{"compound": "orthorhombic HfVMo", "space_group": "Imma", "method": "r2SCAN", "density [g/cm³]": 10.61, "energy above competing phases [meV/atom]": -15, "cohesive energy [eV/atom]": 5.70, "states at Fermi level [per eV per atom]": 1.11}